Task: estimate the r2SCAN+rVV10 with HSE06 band edges result for orthorhombic MoO₃(100) with an orthorhombic NaAlF₄(010) overlayer.
Answer: hole barrier from NaAlF₄ into MoO₃ -0.0418 eV and electron barrier from MoO₃ into NaAlF₄ 6.05 eV

Q: What does r2SCAN+rVV10 give for hexagonal Os(101̄0)/cubic ThP(100)?
A: The work of separation W_sep is 4.23 J/m², the minimum distance across the interface d_min is 2.29 Å and the work function difference (Os minus ThP) is 2.27 eV.

Q: What does r2SCAN+rVV10 with HSE06 band edges give for Fm-3m KBr(100) on P-3m1 AgScSe2(10-10)?
A: The hole barrier from KBr into AgScSe₂ is -1.89 eV and the electron barrier from AgScSe₂ into KBr is 2.27 eV.

Task: estimate the r2SCAN+rVV10 result for cubic LiBr(100)/tetragonal Cu₂ZnGeS₄(001).
Answer: work of separation W_sep 0.462 J/m², minimum distance across the interface d_min 2.76 Å and interfacial dipole -0.419 eV